Calculated properties

- monoclinic silver plutonium oxide Ag₂PuO₄ (P2/m): r²SCAN energy above the hull (EAH) 63 meV per atom, energy of cohesion 4.47 eV/atom, crystallographic density D_x 6.75 g/cm³, formation energy with SOC -1.603 eV/atom
- monoclinic calcium silver magnesium fluoride CaAg₂MgF₆ (P2₁/c): r2SCAN shifted to the HSE06 gap direct optical absorption onset E_onset at 1 μm⁻¹ 5.04 eV, calculated offset of the absorption onset above the band gap 0.75 eV, direct optical absorption onset E_onset at 10 μm⁻¹ 7.07 eV, absorption coefficient at 589 nm from direct transitions 0.00 per μm, theoretical maximum power conversion efficiency of a 0.5 μm thick solar cell from direct absorption 0.0 %